Simulation summary

1. skutterudite Co₂Ge₃S₃(112̄0) surface, outermost layer Ge₂S₂, subsurface Co₄Ge₂S₂: DFT (r2SCAN) workfunction 4.9 eV
2. Ca₃Pt₄Si₄(010) surface in Immm, no. 71, outermost layer Ca₃Pt₄Si₄, subsurface Ca₃Pt₄Si₄: DFT (r2SCAN) workfunction 3.9 eV
3. HoAgSn in P63mc, (10-12) surface, ending in Ag over Sn and 2 Ho: DFT (r2SCAN) workfunction 3.9 eV
4. Ba2Mn3As2O2 in I4/mmm, (001) surface, ending in Ba over MnO2: DFT (r2SCAN) workfunction 2.3 eV
5. In₂OSc₆(100) surface in Fm3̄m, no. 225, outermost layer Sc₄O, subsurface Sc₂In₂: DFT (r2SCAN) workfunction 3.3 eV
6. Y5Si3 in P63/mcm, (0001) surface, ending in half a plane of Y over Y3Si3: DFT (r2SCAN) workfunction 2.4 eV [observed: Y5Si3 (P63/mcm): work function 3.5 eV]
7. AuF₄Pd(010) surface in C2/c, no. 15, outermost layer 2 F, subsurface 2 Au: DFT (r2SCAN) workfunction 8.2 eV
8. Ni₆Si₄Y(101̄0) surface in P6̄m2, no. 187, outermost layer Y, subsurface Ni: DFT (r2SCAN) workfunction 2.7 eV
9. La3NiPd in C2/m, (001) surface, ending in La over La and Pd: DFT (r2SCAN) workfunction 2.9 eV
10. GeMnRh(011) surface in Ima2, no. 46, outermost layer a half layer of Mn, subsurface 2 Ge: DFT (r2SCAN) workfunction 4.5 eV
11. Fe2Si in P-3m1, (0001) surface, ending in Si over Fe: DFT (r2SCAN) workfunction 4.6 eV
12. LaCoGe3 in I4mm, (101) surface, ending in half a plane of La over Ge: DFT (r2SCAN) workfunction 3.0 eV
13. In₂OSc₄(103) surface in I4/mmm, no. 139, outermost layer a half layer of ScO, subsurface In: DFT (r2SCAN) workfunction 3.5 eV
14. NbPd₃Zn₂(100) surface in P4/mmm, no. 123, outermost layer a half layer of NbZn₂, subsurface 3 Pd: DFT (r2SCAN) workfunction 4.1 eV
15. Ga₂InSr₂(010) surface in C2/m, no. 12, outermost layer Ga2InSr2, subsurface Ga2InSr2: DFT (r2SCAN) workfunction 3.2 eV
16. ErFe2Si2 in I4/mmm, (001) surface, ending in Er over Si: DFT (r2SCAN) workfunction 2.6 eV
17. In₂NTi₆(101) surface in P4/mmm, no. 123, outermost layer a half layer of Ti, subsurface TiIn: DFT (r2SCAN) workfunction 3.6 eV
18. AlGe₆Nd₂(110) surface in C2/m, no. 12, outermost layer Ge, subsurface Nd: DFT (r2SCAN) workfunction 3.7 eV
19. Al₅Mn₃(001) surface in I4/mmm, no. 139, outermost layer MnAl, subsurface 2 Al: DFT (r2SCAN) workfunction 4.3 eV
20. gamma-CMo(101̄1) surface, outermost layer Mo, subsurface C: DFT (r2SCAN) workfunction 3.9 eV [observed: CMo (phase not stated): work function 3.8 eV]
21. Cd₂Tm(101̄0) surface in P6/mmm, no. 191, outermost layer Cd, subsurface Tm: DFT (r2SCAN) workfunction 4.4 eV
22. TeZr₂(100) surface in C2/m, no. 12, outermost layer Te, subsurface Zr: r²SCAN+rVV10 workfunction 4.0 eV
23. Y6Ir2O in P21/c, (001) surface, ending in 2 Y over YIr: DFT (r2SCAN) workfunction 2.9 eV
24. Bi₄O₃Sr₁₀(001) surface in I4/mmm, no. 139, outermost layer Sr₂O, subsurface SrBi: r²SCAN+rVV10 workfunction 3.0 eV
25. PSn₂Ti₆(0001) surface in P6̄2m, no. 189, outermost layer Ti₃Sn₂, subsurface Ti₃P: DFT (r2SCAN) workfunction 4.2 eV
26. Ba₄Nb₁₄O₂₃(010) surface in Cmmm, no. 65, outermost layer Ba₂NbO₄, subsurface Nb₄O₅ and Ba₂NbO₄: DFT (r2SCAN) workfunction 1.4 eV
27. CdCu₂S₃SeSn(201̄) surface in Cm, no. 8, outermost layer Cu₂SeS, subsurface CdSnS₂: DFT (r2SCAN) workfunction 5.7 eV
28. CaCu5-type Co₅Y(0001) surface, outermost layer 3 Co, subsurface YCo₂: DFT (r2SCAN) workfunction 4.4 eV
29. GaMgNd(101̄0) surface in P6̄2m, no. 189, outermost layer Nd, subsurface Ga: DFT (r2SCAN) workfunction 2.9 eV
30. Al₁₀V(111) surface in Fd3̄m, no. 227, outermost layer 3 Al, subsurface VAl₃: DFT (r2SCAN) workfunction 4.4 eV
31. AgLi₂Sn(111) surface in F4̄3m, no. 216, outermost layer Li, subsurface Sn: DFT (r2SCAN) workfunction 3.0 eV
32. Al₄Co₂Mn(011̄2) surface in R3̄m, no. 166, outermost layer Mn, subsurface Al: DFT (r2SCAN) workfunction 4.0 eV